Computed values

compound, space group, case, method, density of states within about 0.4 eV of the Fermi level [states/eV per atom]
Sc3ZrSb2, P-4m2, "neutral Zr-on-Sc antisite (5-fold site), 24-atom cell", DFT (PBEsol), 0.857
B11 TiAg, -, "substitutional nickel impurity at the silver site (Ni_Ag), Ni doping level: 12.5%", DFT (PBEsol), 0.642
HfZr2Ti3N6, P2/m, "C substituting for N (next to 4 Ti and 2 Zr), 1 in 12", SG4, 0.397
PdCoO₂ delafossite, -, "substitutional gold impurity at the cobalt site (Au_Co), on 1 of 7 sublattice sites", DFT (PBEsol), 0.456